Relaxed structures from a DFT study of an As vacancy near the interface of Al2O3 on In0.5Ga0.5As(110)

They can include metastable forms and reference structures, such as a clean host or a free molecule. Learned potentials proposed many of the starting structures, and made any amorphous part.

A periodic cell (Al60As53Ga30H4In24O90, net moment 1 μB), relaxed in r2SCAN:
261
Lattice="11.849 0 0 0 12.4576 0 0.4713 -0.3127 30.4117" pbc="T T T"
As 1.863 4.264 0.028
As 2.017 0.173 0.061
As 1.836 8.28 0.054
As 7.442 8.301 0.206
Ga 3.08 10.365 0.277
Ga 3.335 2.384 0.448
Ga 3.315 6.271 0.409
As 7.871 4.153 0.463
Ga 9.148 1.923 0.656
Ga 8.957 6.481 0.671
Ga 9.027 10.044 0.781
As 7.839 12.297 0.811
H 8.665 12.331 2.081
In 0.47 -0.014 2.232
In 0.457 4.176 2.228
In 0.458 8.278 2.3
As 10.63 6.233 2.443
As 4.524 10.336 2.373
As 10.712 2.071 2.511
As 4.657 2.175 2.52
As 4.606 6.225 2.547
In 6.173 8.302 2.484
As 10.689 10.338 2.543
In 6.278 4.222 2.571
In 5.992 -0.027 2.688
As 1.913 -0.011 4.463
Ga 9.247 2.048 4.549
Ga 3.246 2.099 4.541
As 1.881 4.16 4.48
Ga 9.274 6.243 4.525
As 1.922 8.258 4.504
As 7.874 8.304 4.501
Ga 3.243 10.352 4.487
As 7.829 -0.016 4.603
As 7.926 4.152 4.583
Ga 3.301 6.198 4.591
Ga 9.247 10.374 4.579
As 4.665 10.347 6.539
In 0.357 -0.025 6.579
As 4.666 2.049 6.587
As 10.598 2.036 6.622
In 0.332 4.124 6.582
In 6.287 4.114 6.634
As 4.696 6.195 6.626
As 10.606 6.212 6.597
In 0.353 8.281 6.6
In 6.284 8.284 6.587
As 10.606 10.359 6.639
In 6.259 -0.032 6.688
Ga 3.318 2.035 8.649
Ga 9.24 6.198 8.648
Ga 3.326 10.341 8.614
As 1.957 -0.044 8.671
As 7.877 -0.045 8.744
Ga 9.241 2.03 8.691
As 1.961 4.111 8.657
As 7.887 4.109 8.713
Ga 3.33 6.185 8.665
As 1.966 8.263 8.687
As 7.876 8.27 8.677
Ga 9.246 10.343 8.698
As 4.699 2.004 10.714
As 10.655 2.026 10.729
In 0.374 4.114 10.74
As 4.704 6.159 10.724
As 10.632 6.178 10.69
As 4.687 10.318 10.68
As 10.644 10.328 10.746
In 0.399 -0.056 10.793
In 6.3 -0.072 10.833
In 6.309 4.081 10.804
In 0.379 8.244 10.784
In 6.295 8.247 10.764
Ga 3.273 6.146 12.713
Ga 3.336 10.32 12.732
Ga 3.345 2.031 12.757
Ga 9.323 2.025 12.797
Ga 9.407 6.177 12.837
As 7.956 8.213 12.807
Ga 9.291 10.299 12.8
As 1.965 -0.08 12.913
As 7.976 -0.038 12.866
As 1.916 4.081 12.865
As 7.966 4.116 12.866
As 1.947 8.233 12.918
As 4.895 10.352 14.617
As 4.728 6.115 14.726
As 4.758 1.98 14.817
As 10.76 1.957 14.86
In 6.352 4.014 14.934
In 6.364 8.2 14.871
As 10.589 10.14 14.919
In 6.455 -0.066 14.992
In 0.464 8.162 15.142
In 0.362 12.22 15.052
In 0.727 3.903 15.26
Ga 2.714 2.279 16.131
Ga 3.319 6.982 16.425
Ga 9.172 1.522 16.642
As 11.82 6.028 16.552
Ga 3.775 10.737 16.705
Ga 9.018 10.067 16.84
As 8.163 3.829 16.884
As 2.157 0.098 17.007
Ga 9.436 6.027 17.118
As 7.72 7.915 17.102
As 2.255 8.928 17.216
As 7.738 12.183 17.286
H 4.853 10.954 17.82
H 7.31 3.833 18.135
O 3.377 6.223 18.145
O 10.243 9.851 18.323
O 10.626 0.435 18.838
O 9.884 5.681 18.946
Al 10.917 11.247 19.178
O 11.652 3.076 19.281
O 4.966 3.817 19.341
Al 3.54 7.703 19.285
Al 3.772 5.087 19.389
O 5.028 8.779 19.429
Al 2.351 -0.062 19.465
Al 6.951 8.335 19.609
O 0.755 11.01 19.557
O 3.924 0.962 19.722
Al 11.025 4.579 19.69
O 7.883 9.844 19.73
Al 9.579 9.059 19.808
Al 11.361 1.534 19.936
O 8.607 7.586 19.943
O 2.635 3.986 20.202
O 3.107 10.869 20.221
O 5.978 11.435 20.185
Al 3.906 2.625 20.331
Al 4.735 10.253 20.348
O 1.224 1.026 20.426
Al 8.83 5.907 20.44
O 4.299 6.452 20.376
O 2.042 8.101 20.368
Al 1.67 9.857 20.46
O 7.112 5.372 20.6
O 0.441 5.555 20.614
Al 5.576 0.576 20.736
Al 6.127 3.936 20.713
O 11.118 8.469 20.745
O 10.013 10.73 20.733
Al 7.72 11.219 20.782
O 9.735 4.215 20.86
Al 0.56 7.282 21.047
O 7.669 0.519 21.088
O 5.703 2.294 21.13
O 6.527 7.902 21.376
Al 1.56 4.479 21.549
O 10.471 1.265 21.613
Al 5.632 6.363 21.577
Al 1.677 1.7 21.968
O 3.273 2.321 22.005
O 5.183 4.62 22.018
Al 11.031 9.974 22.011
Al 8.712 1.438 22.138
O 1.041 9.935 22.136
O 4.861 9.936 22.142
O 9.353 6.202 22.238
O 4.721 0.261 22.262
O 7.587 10.443 22.435
O 0.764 3.136 22.457
Al 9.59 4.429 22.562
Al 6.389 9.112 22.621
O 8.35 3.116 22.786
O 2.408 5.364 22.812
O 12.198 7.064 22.836
O 1.166 0.488 23.135
Al 11.18 0.483 23.078
Al 4.638 1.933 23.139
O 4.902 6.71 23.147
Al 10.413 7.252 23.177
O 10.261 8.964 23.251
Al 4.622 11.313 23.257
O 10.865 11.282 23.313
Al 4.151 5.064 23.462
O 8.746 0.446 23.658
Al 1.796 9.683 23.728
O 10.812 4.442 23.815
O 2.677 8.181 23.911
O 6.237 1.831 23.999
Al 1.771 6.606 23.981
Al 7.777 11.39 23.98
O 4.203 3.462 24.193
O 3.121 10.844 24.176
O 6.049 11.611 24.243
Al 12.014 3.041 24.318
Al 7.266 3.226 24.277
O 6.034 8.679 24.276
O 10.896 1.609 24.392
Al 4.331 7.691 24.484
O 3.838 0.962 24.574
Al 10.566 10.105 24.649
Al 2.065 0.687 24.655
O 6.71 4.753 24.778
O 10.01 6.844 24.822
O 0.552 9.75 24.943
O 1.775 2.364 25.008
O 3.461 6.052 24.976
O 8.707 10.31 25.016
Al 9.244 1.261 25.245
Al 5.805 0.595 25.365
Al 11.03 5.377 25.363
O 8.543 2.886 25.465
O 0.752 6.361 25.462
Al 3.634 2.643 25.65
O 11.825 3.848 25.906
O 7.584 0.356 25.97
Al 6.39 8.489 26
Al 3.163 11.06 26
O 1.813 -0.256 26.092
O 7.351 7 26.211
O 4.641 8.276 26.225
Al 9.094 7.046 26.308
Al 6.659 5.305 26.418
O 10.63 10.341 26.429
O 4.772 11.498 26.404
O 5.187 1.935 26.482
Al 3.615 5.563 26.689
O 2.887 3.927 26.762
Al 0.527 9.991 26.808
Al 8.841 10.108 26.838
O 9.837 1.349 26.922
O 9.967 5.613 26.857
O 2.391 9.748 26.902
O 6.975 9.809 27.011
Al 8.759 3.048 27.239
Al 1.193 3.619 27.176
O 5.19 5.507 27.204
Al 1.037 6.796 27.2
O 9.298 8.402 27.389
O 2.751 6.944 27.454
O 7.505 4.291 27.629
O 12.026 8.281 27.596
Al 3.535 8.571 27.646
Al 7.824 0.322 27.746
O 0.771 1.979 27.822
Al 5.622 10.741 27.761
Al 1.641 0.345 27.946
O 3.266 0.911 27.906
O 0.605 5.215 27.955
O 12.226 11.461 28.031
Al 4.923 1.239 28.106
O 8.939 11.438 28.063
Al 10.925 1.836 28.197
O 7.813 1.963 28.337
O 10.218 3.465 28.337
O 6.17 -0.134 28.363
Al 10.732 5.155 28.385
Al 10.569 8.259 28.658
O 4.542 9.664 28.656
Al 10.61 11.475 28.819
Al 6.816 3.294 29.04
O 5.287 2.441 29.36
O 10.491 6.595 29.365
O 10.636 0.716 29.503
O 10.566 9.812 29.52
H 4.955 5.948 29.771

A periodic cell (Al60As53Ga30H4In24O90, charge -1), relaxed in r2SCAN:
261
Lattice="11.849 0 0 0 12.4576 0 0.4713 -0.3127 30.4117" pbc="T T T"
As 1.856 4.266 0.073
As 1.808 8.306 0.127
As 1.936 0.176 0.173
As 7.462 8.289 0.231
Ga 3.298 2.361 0.508
As 7.877 4.138 0.461
Ga 3.297 6.291 0.453
Ga 2.935 10.407 0.6
Ga 9.162 1.909 0.664
Ga 8.98 6.465 0.686
Ga 9.051 10.033 0.792
As 7.846 12.285 0.826
H 8.669 12.315 2.098
In 0.46 4.171 2.286
In 0.437 -0.011 2.357
In 0.445 8.262 2.379
As 10.617 6.219 2.505
In 6.19 8.286 2.517
As 4.54 10.336 2.506
As 10.689 2.081 2.556
As 4.653 2.185 2.56
In 6.29 4.225 2.588
As 4.604 6.223 2.58
As 10.672 10.326 2.595
In 6.004 -0.007 2.726
As 1.876 4.166 4.544
As 1.916 -0.006 4.554
As 7.822 -0.007 4.65
Ga 3.249 2.107 4.603
Ga 9.238 2.061 4.608
As 7.91 4.16 4.627
Ga 3.304 6.203 4.64
Ga 9.267 6.244 4.61
As 1.916 8.261 4.575
As 7.862 8.304 4.56
Ga 3.245 10.354 4.608
Ga 9.234 10.375 4.629
As 4.661 2.067 6.649
As 4.672 10.354 6.635
In 0.355 -0.01 6.665
In 6.257 -0.014 6.748
As 10.593 2.051 6.68
In 0.334 4.138 6.665
In 6.283 4.132 6.693
As 4.681 6.204 6.68
As 10.595 6.22 6.7
In 0.345 8.288 6.675
In 6.283 8.281 6.66
As 10.603 10.372 6.681
As 1.959 -0.027 8.744
Ga 3.311 2.061 8.722
Ga 3.318 6.204 8.732
As 7.885 8.286 8.74
Ga 3.326 10.35 8.707
Ga 9.25 10.36 8.75
As 7.88 -0.028 8.795
Ga 9.244 2.048 8.766
As 1.94 4.132 8.754
As 7.886 4.123 8.766
Ga 9.243 6.208 8.787
As 1.948 8.279 8.759
As 4.701 2.034 10.765
As 10.632 2.048 10.813
As 4.716 6.197 10.759
In 6.315 8.266 10.838
As 4.694 10.337 10.756
As 10.636 10.347 10.792
In 0.38 -0.026 10.855
In 6.294 -0.039 10.885
In 0.368 4.126 10.876
In 6.307 4.115 10.859
As 10.621 6.195 10.862
In 0.379 8.263 10.884
Ga 3.339 2.034 12.812
Ga 3.356 6.153 12.797
Ga 3.288 10.335 12.782
Ga 9.258 10.345 12.838
As 7.943 -0.003 12.923
Ga 9.351 2.041 12.94
As 1.973 4.105 12.941
As 7.94 4.109 12.922
As 7.95 8.237 12.901
As 1.933 -0.053 12.964
Ga 9.336 6.167 13.004
As 1.956 8.235 12.98
As 4.83 10.366 14.662
As 4.731 1.994 14.86
In 6.252 4.091 14.932
As 4.668 6.168 14.868
In 6.255 8.202 14.895
As 10.544 10.285 14.928
In 6.39 -0.058 15.042
As 10.817 2.216 14.965
In 0.248 -0.06 15.07
As 10.765 6.054 15.105
In 0.367 8.291 15.155
In 1.144 4.44 15.48
Ga 2.671 2.263 16.194
Ga 2.688 6.476 16.363
Ga 9.135 1.555 16.562
Ga 3.589 10.588 16.7
Ga 8.974 10.113 16.832
As 8.02 3.814 16.92
As 2.088 0.056 17.003
Ga 9.217 6.035 17.025
As 7.638 7.979 17.099
As 2.082 8.753 17.19
As 7.717 12.23 17.312
H 4.636 10.793 17.862
H 7.131 3.758 18.144
O 3.266 6.152 18.174
O 10.233 9.853 18.291
O 10.624 0.426 18.832
O 10 5.71 18.779
Al 10.916 11.238 19.149
Al 3.528 7.643 19.209
O 11.692 3.069 19.259
O 4.962 3.774 19.317
Al 2.355 -0.085 19.437
Al 3.767 5.044 19.374
O 5 8.742 19.389
Al 6.943 8.315 19.536
Al 11.047 4.575 19.606
O 0.738 11.002 19.577
O 3.942 0.933 19.698
O 7.886 9.812 19.709
Al 9.581 9.042 19.761
Al 11.386 1.523 19.899
O 8.626 7.557 19.856
O 5.991 11.407 20.149
O 2.638 3.941 20.194
O 3.104 10.855 20.209
Al 3.915 2.591 20.308
Al 8.863 5.893 20.331
O 4.336 6.416 20.321
Al 4.732 10.23 20.282
O 1.241 1.019 20.402
O 2.062 8.072 20.352
Al 1.678 9.827 20.418
O 7.146 5.341 20.526
O 0.451 5.547 20.557
Al 5.596 0.551 20.694
Al 6.149 3.91 20.66
O 11.121 8.455 20.712
O 9.998 10.716 20.706
Al 7.747 11.201 20.736
O 9.737 4.245 20.76
Al 0.572 7.273 21.009
O 7.682 0.5 21.058
O 5.721 2.271 21.116
O 6.558 7.878 21.314
Al 1.555 4.469 21.506
Al 5.664 6.343 21.511
O 10.487 1.271 21.586
Al 1.696 1.691 21.936
O 3.296 2.291 21.986
O 5.229 4.606 21.976
Al 11.044 9.963 21.965
Al 8.727 1.421 22.102
O 1.053 9.908 22.104
O 4.883 9.912 22.093
O 4.758 0.241 22.231
O 9.373 6.201 22.168
O 0.776 3.125 22.428
O 7.612 10.427 22.392
Al 9.602 4.433 22.482
Al 6.417 9.092 22.552
O 8.375 3.111 22.733
O 2.418 5.351 22.762
O 0.356 7.037 22.798
Al 11.197 0.476 23.042
O 1.181 0.485 23.108
Al 4.685 1.914 23.09
O 4.917 6.696 23.078
Al 10.42 7.243 23.128
O 10.286 8.956 23.22
Al 4.656 11.286 23.21
O 10.886 11.275 23.27
Al 4.167 5.056 23.395
O 8.759 0.44 23.628
Al 1.822 9.678 23.687
O 10.812 4.434 23.757
Al 1.786 6.594 23.934
O 2.692 8.168 23.861
Al 7.8 11.372 23.926
O 6.261 1.825 23.997
O 4.241 3.465 24.137
O 3.15 10.839 24.142
Al 7.302 3.22 24.242
O 6.084 8.653 24.207
O 6.078 11.601 24.202
Al 12.015 3.032 24.267
O 10.912 1.594 24.364
Al 4.354 7.676 24.407
O 3.855 0.97 24.526
Al 2.091 0.693 24.615
Al 10.596 10.102 24.608
O 6.752 4.743 24.755
O 10.014 6.83 24.778
O 3.476 6.037 24.922
O 0.58 9.752 24.906
O 1.791 2.37 24.979
O 8.748 10.323 24.977
Al 9.258 1.244 25.222
Al 11.036 5.37 25.312
Al 5.81 0.569 25.351
O 8.573 2.876 25.439
O 0.767 6.348 25.421
Al 3.659 2.657 25.579
O 11.824 3.839 25.855
Al 6.417 8.472 25.936
O 7.6 0.362 25.958
Al 3.198 11.067 25.97
O 1.862 -0.229 26.069
O 4.665 8.237 26.124
O 7.376 6.986 26.188
Al 9.118 7.04 26.28
O 4.817 11.508 26.346
Al 6.686 5.291 26.396
O 10.66 10.315 26.395
O 5.127 1.893 26.483
Al 3.638 5.561 26.64
O 2.907 3.92 26.717
O 10 5.612 26.828
O 2.415 9.739 26.841
Al 0.553 9.961 26.771
Al 8.87 10.097 26.798
O 9.87 1.342 26.896
O 7.015 9.799 26.933
Al 1.207 3.603 27.103
Al 8.783 3.027 27.217
O 5.209 5.49 27.168
Al 1.061 6.777 27.159
O 2.774 6.941 27.421
O 9.327 8.389 27.369
Al 3.588 8.562 27.548
O 7.522 4.265 27.61
O 12.053 8.261 27.575
Al 7.847 0.301 27.729
Al 5.654 10.714 27.705
O 0.81 1.962 27.785
Al 1.652 0.311 27.907
O 0.634 5.193 27.912
O 8.973 11.421 28.034
O 12.252 11.435 28.002
O 3.311 0.689 28.055
Al 4.933 1.187 28.119
Al 10.956 1.824 28.179
O 6.204 -0.168 28.338
O 7.845 1.942 28.325
O 10.248 3.454 28.313
Al 10.761 5.146 28.358
O 4.612 9.592 28.515
Al 10.594 8.243 28.644
Al 10.637 11.456 28.806
Al 6.83 3.261 29.024
O 5.302 2.412 29.347
O 10.513 6.577 29.353
O 10.661 0.7 29.484
O 10.586 9.796 29.515
H 4.91 5.985 29.786

A periodic cell (Al60As53Ga30H4In24O90, charge +2, net moment 1 μB), relaxed in r2SCAN:
261
Lattice="11.849 0 0 0 12.4576 0 0.4713 -0.3127 30.4117" pbc="T T T"
As 1.647 4.12 0.132
As 1.63 8.218 0.166
As 7.357 8.288 0.172
As 1.624 12.42 0.31
As 7.837 4.175 0.452
Ga 3.093 6.174 0.471
Ga 9.082 1.935 0.64
Ga 8.897 6.497 0.681
Ga 8.92 10.072 0.732
Ga 2.748 2.083 0.844
Ga 2.73 10.285 0.8
As 7.728 12.314 0.787
H 8.526 12.334 2.075
In 0.222 4.109 2.339
In 0.277 8.205 2.411
In 6.053 8.187 2.447
In 6.116 4.14 2.484
In 0.162 12.328 2.486
As 10.496 2.009 2.625
As 4.458 2.091 2.596
As 4.437 6.136 2.563
As 10.449 6.185 2.556
As 4.405 10.229 2.593
As 10.443 10.218 2.638
In 5.838 12.37 2.666
Ga 9.006 1.959 4.621
As 7.675 4.046 4.599
As 1.702 4.064 4.559
Ga 3.129 6.1 4.629
Ga 9.04 6.129 4.611
As 1.754 8.166 4.587
As 7.639 8.181 4.564
Ga 8.992 10.255 4.636
As 1.741 12.343 4.604
As 7.608 12.342 4.638
Ga 3.068 2 4.657
Ga 3.076 10.254 4.672
In 0.12 4.009 6.642
In 0.119 8.16 6.617
As 4.453 1.944 6.719
As 10.381 1.925 6.69
In 6.072 4.005 6.67
As 4.472 6.07 6.698
As 10.381 6.083 6.694
In 6.063 8.147 6.653
As 4.476 10.231 6.709
As 10.379 10.242 6.681
In 0.132 12.314 6.659
In 6.048 12.324 6.728
Ga 9.023 1.901 8.748
Ga 3.08 6.055 8.719
As 1.725 8.132 8.701
As 7.672 8.129 8.74
Ga 3.091 10.203 8.741
Ga 9.023 10.212 8.73
As 1.73 12.283 8.75
Ga 3.065 1.916 8.759
As 1.706 3.985 8.761
As 7.667 3.97 8.766
Ga 9.022 6.052 8.753
As 7.664 12.288 8.789
As 4.44 1.877 10.841
As 10.389 1.868 10.835
In 6.05 3.933 10.816
As 4.483 6.022 10.761
As 10.387 6.018 10.841
In 6.079 8.094 10.806
In 11.984 8.098 10.762
As 4.489 10.167 10.797
As 10.386 10.178 10.794
In 6.039 12.275 10.83
In 11.995 12.25 10.821
In 11.979 3.944 10.86
Ga 3.123 5.972 12.777
As 1.759 8.049 12.826
Ga 3.159 10.102 12.848
Ga 8.957 10.196 12.788
Ga 3.092 1.833 12.901
Ga 9.036 1.87 12.89
As 7.615 3.92 12.941
Ga 8.995 5.967 12.874
As 7.664 8.065 12.909
As 1.797 12.18 12.894
As 7.616 12.266 12.926
As 1.76 3.915 12.963
In 11.816 8.082 14.712
As 10.299 10.167 14.815
As 10.608 1.936 14.89
As 10.367 5.933 14.945
As 4.446 5.959 14.886
In 11.953 12.178 14.858
As 4.628 1.838 14.975
In 6.115 8.014 15.019
As 4.487 10.055 14.95
In 6.163 3.945 15.135
In 6.188 12.107 15.124
In 0.384 4.081 15.229
Ga 2.723 6.571 16.47
Ga 9.024 1.471 16.624
Ga 2.803 9.768 16.717
Ga 3.463 1.207 16.927
Ga 8.967 10.067 16.871
As 8.025 3.746 17.028
As 1.023 8.106 17.038
As 1.792 12.015 16.955
Ga 9.153 6.032 17.082
As 7.588 7.948 17.203
As 7.639 12.127 17.329
H 3.523 9.329 18.146
O 3.509 6.588 18.199
H 7.188 3.559 18.272
O 10.347 9.96 18.272
O 10.076 5.765 18.738
O 10.706 0.533 18.842
O 3.539 1.375 18.855
O 5.03 4.092 19.102
Al 11.021 11.344 19.149
O 11.812 3.19 19.195
Al 2.219 -0.005 19.316
Al 3.863 7.971 19.346
Al 3.881 5.356 19.374
Al 11.208 4.71 19.571
O 5.283 9.073 19.556
Al 7.102 8.448 19.675
Al 9.765 9.092 19.747
O 8.101 9.895 19.725
O 0.834 11.079 19.669
Al 11.467 1.671 19.888
Al 4.049 2.725 19.945
O 8.792 7.641 19.879
O 2.784 4.168 20.109
O 6.325 11.625 20.102
O 3.281 11.169 20.176
O 2.274 8.313 20.305
O 1.297 1.128 20.353
O 5.949 2.344 20.434
Al 6.25 4.069 20.427
Al 9.025 5.982 20.361
O 4.572 6.641 20.368
Al 4.965 10.598 20.394
O 7.296 5.474 20.509
O 0.61 5.717 20.503
Al 1.92 10.045 20.533
O 11.294 8.608 20.698
O 10.117 10.86 20.726
Al 6.335 0.725 20.83
O 9.941 4.364 20.773
Al 8.155 11.254 20.792
Al 0.768 7.445 20.98
O 8.087 0.614 21.104
O 6.74 8.015 21.43
Al 1.721 4.626 21.458
O 10.718 1.418 21.606
Al 5.908 6.422 21.559
O 3.556 2.268 21.651
Al 1.901 1.811 21.837
O 5.381 4.602 21.879
Al 11.21 10.081 21.976
O 5.177 0.451 22.075
O 5.025 10.212 22.143
Al 9.029 1.589 22.195
O 9.55 6.306 22.179
O 1.226 10.018 22.153
O 1.048 3.247 22.405
O 7.799 10.576 22.424
Al 9.823 4.555 22.502
Al 6.527 9.31 22.6
O 8.586 3.244 22.747
O 2.602 5.489 22.706
O 0.541 7.17 22.768
O 1.398 0.585 23.014
Al 11.445 0.577 23.033
Al 4.784 2.016 23.023
O 5.14 6.697 23.114
Al 10.602 7.354 23.138
O 10.437 9.068 23.208
Al 4.329 5.109 23.349
O 11.057 11.391 23.271
Al 4.738 11.639 23.262
O 8.949 0.577 23.67
Al 1.973 9.726 23.739
O 11.057 4.535 23.753
O 2.878 8.233 23.841
O 6.374 1.982 23.939
Al 1.96 6.676 23.936
O 4.25 3.483 24.032
Al 7.959 11.528 23.972
O 4.028 0.789 24.163
Al 7.466 3.329 24.225
O 6.177 8.768 24.212
O 3.248 10.906 24.159
O 6.241 11.745 24.188
O 11.137 1.706 24.337
Al 0.406 3.13 24.28
Al 4.532 7.729 24.4
Al 2.296 0.694 24.541
Al 10.727 10.204 24.616
O 6.799 4.808 24.718
O 10.191 6.916 24.775
O 2.026 2.379 24.933
O 3.618 6.083 24.91
O 0.702 9.82 24.922
O 8.886 10.438 24.979
Al 9.476 1.388 25.228
Al 5.94 0.676 25.33
Al 11.232 5.463 25.329
O 8.76 3.01 25.404
O 0.935 6.47 25.43
Al 3.679 2.892 25.587
O 7.709 0.524 25.945
O 12.068 3.938 25.864
Al 6.55 8.572 25.938
Al 3.33 11.111 25.98
O 2.07 -0.103 26.07
O 7.525 7.08 26.125
O 4.807 8.267 26.125
Al 9.27 7.127 26.269
O 4.939 11.589 26.313
O 4.975 1.883 26.357
Al 6.823 5.399 26.351
O 10.777 10.39 26.4
O 2.982 4.078 26.748
Al 3.777 5.698 26.66
O 10.171 5.704 26.823
O 2.523 9.802 26.841
Al 0.656 10.027 26.79
Al 8.987 10.192 26.804
O 10.084 1.494 26.873
O 7.135 9.908 26.926
Al 8.98 3.151 27.193
O 5.355 5.556 27.15
Al 1.189 6.901 27.183
Al 1.31 3.747 27.258
O 2.904 7.051 27.448
O 9.435 8.475 27.37
O 7.719 4.401 27.533
Al 3.737 8.651 27.527
O 12.149 8.358 27.604
Al 7.929 0.423 27.721
Al 5.765 10.828 27.703
O 0.945 2.044 27.807
Al 1.765 0.392 27.858
O 0.743 5.344 27.971
O 0.498 11.538 27.972
O 9.079 11.551 27.998
Al 4.953 1.304 28.113
Al 11.088 1.92 28.238
O 6.287 -0.027 28.298
O 3.396 0.626 28.3
O 8.033 2.068 28.276
O 10.411 3.569 28.342
Al 10.865 5.273 28.401
O 4.741 9.675 28.482
Al 10.682 8.334 28.671
Al 10.728 11.551 28.808
Al 6.949 3.394 28.89
O 5.42 2.66 29.055
O 10.533 6.678 29.392
O 10.704 0.783 29.511
O 10.601 9.893 29.531
H 4.644 5.874 29.748
